{"formula": "As2Mg2Y", "sg": "No. 164", "xc": "HSE06", "remark": "without LO-TO splitting", "highest zone-center phonon frequency [cm-1]": 287}
{"formula": "Li2Ta3", "sg": "No. 139", "xc": "HSE06", "remark": "without LO-TO splitting", "highest zone-center phonon frequency [cm-1]": 411}
{"formula": "NRbS3", "sg": "No. 160", "xc": "r2SCAN", "remark": "without LO-TO splitting", "highest zone-center phonon frequency [cm-1]": 810}
{"formula": "L12 CoNi3", "xc": "r2SCAN", "remark": "doubtful: the cells may be in different spin or electronic states, so their differences needn't come from the stated change; without LO-TO splitting", "highest zone-center phonon frequency [cm-1]": 293}
{"formula": "AgZn2InO4", "sg": "I-42m", "xc": "PBEsol", "remark": "without LO-TO splitting", "highest zone-center phonon frequency [cm-1]": 553}
{"formula": "B2 CoFe", "sg": "No. 221", "case": "under biaxial strain of +1.2% in the (110) plane", "xc": "r2SCAN", "remark": "without LO-TO splitting", "highest zone-center phonon frequency [cm-1]": 280}
{"formula": "Au2BaIn2Mg", "sg": "No. 164", "xc": "PBEsol", "remark": "without LO-TO splitting", "highest zone-center phonon frequency [cm-1]": 189}
{"formula": "Cl5Fr2OW", "sg": "No. 107", "xc": "r2SCAN", "remark": "without LO-TO splitting", "highest zone-center phonon frequency [cm-1]": 971}
{"formula": "Cl4Cs2Mg", "sg": "No. 139", "xc": "PBEsol", "remark": "without LO-TO splitting", "highest zone-center phonon frequency [cm-1]": 274}
{"formula": "KS2Y", "sg": "No. 166", "case": "under biaxial strain of -1% in the (11-20) plane", "xc": "r2SCAN", "remark": "without LO-TO splitting", "highest zone-center phonon frequency [cm-1]": 278}
{"formula": "ScCd3AlO6", "sg": "R3m", "xc": "MACE-MPA-0 (machine-learned potential)", "remark": "without LO-TO splitting", "highest zone-center phonon frequency [cm-1]": 634}
{"formula": "lithium metagallate", "sg": "No. 122", "xc": "PBEsol", "remark": "without LO-TO splitting", "highest zone-center phonon frequency [cm-1]": 681}
{"formula": "YTlSe2", "sg": "P63/mmc", "case": "+1% biaxial strain in the (0001) plane", "xc": "PBEsol", "remark": "without LO-TO splitting", "highest zone-center phonon frequency [cm-1]": 220}
{"formula": "AlInZn2", "sg": "No. 123", "xc": "r2SCAN", "remark": "without LO-TO splitting", "highest zone-center phonon frequency [cm-1]": 235}
{"formula": "RhSn", "sg": "No. 194", "xc": "LDA", "remark": "without LO-TO splitting", "highest zone-center phonon frequency [cm-1]": 214}
{"formula": "Cu4InRe", "sg": "No. 216", "case": "same cell size and shape as MnCu4In", "xc": "PBEsol", "remark": "without LO-TO splitting", "highest zone-center phonon frequency [cm-1]": 348}
{"formula": "GaScZr", "sg": "No. 107", "case": "same cell size and shape as ScZrAl", "xc": "PET-OMat-S (machine-learned potential)", "remark": "without LO-TO splitting", "highest zone-center phonon frequency [cm-1]": 200}
{"formula": "Mo3Sn", "sg": "No. 123", "xc": "r2SCAN", "remark": "without LO-TO splitting", "highest zone-center phonon frequency [cm-1]": 254}
{"formula": "AgF4P", "sg": "No. 123", "xc": "PBEsol", "remark": "without LO-TO splitting", "highest zone-center phonon frequency [cm-1]": 414}
{"formula": "Ag2O7P2", "sg": "No. 12", "case": "shear strain of +3.38% between the [001] and [010] directions", "xc": "PBEsol", "remark": "without LO-TO splitting", "highest zone-center phonon frequency [cm-1]": 1087}
{"formula": "Al2Ti", "sg": "No. 65", "case": "shear strain of +6.75% between the [100] and [001] directions", "xc": "LDA", "remark": "without LO-TO splitting", "highest zone-center phonon frequency [cm-1]": 400}
{"formula": "Hf5Ni", "sg": "P4/mmm", "xc": "HSE06", "remark": "without LO-TO splitting", "highest zone-center phonon frequency [cm-1]": 146}
{"formula": "AuClI2Li4", "sg": "No. 10", "xc": "PBEsol", "remark": "without LO-TO splitting", "highest zone-center phonon frequency [cm-1]": 364}
{"formula": "F6LiRb2Rh", "sg": "No. 225", "xc": "B1WC", "remark": "without LO-TO splitting", "highest zone-center phonon frequency [cm-1]": 543}